First-principles data

With r²SCAN, we obtain for Ir<sub>2</sub>GaB<sub>2</sub> (space group I4/mmm) an enthalpy of formation of -0.3 eV atom⁻¹.

Calculations on TaHfC<sub>2</sub> (space group C2/m) with r²SCAN yield an average distance from the Hf site to its 6 nearest neighbors of 2.293 angstrom.

Calculations on Mg<sub>2</sub>Cd<sub>4</sub>Se<sub>4</sub>TeS (space group Cm) with GGA-PBEsol yield an average volume per atom of 28 Å3/atom.

Calculations on RaO (space group Fm-3m) with PET-MAD-S 1.6 (machine-learned potential) yield an average volume per atom of 23 Å3/atom.

Calculations on MgZn3Se4 (space group Pm) with HSEsol (remark: doubtful: it includes the strain energy of another functional's geometry) yield an energy difference ΔE with respect to the Cm arrangement having 42% dissimilar-atom pairs of -1.144 meV per atom.

With HSE12, we obtain for Sr2Co3Ag4 (space group Fmmm) (remark: not the ground state) a calculated electronic band gap of 0.0 eV.

Calculations on HMnOI (space group Pmc2<sub>1</sub>) (-2% equibiaxial strain in (010)) with PBEsol+DMFT yield a largest long-lived d-shell local moment in the paramagnetic state of 4.879 μ_B and a largest instantaneous d-shell magnetic moment of 4.891 μ_B.

With PET-MAD-S 1.6 (machine-learned potential), we obtain for Pb2SnS2Te (space group I4/mmm) a frequency of the lowest Γ-point optical mode (negative values denote imaginary frequencies) of -53.70 1/cm.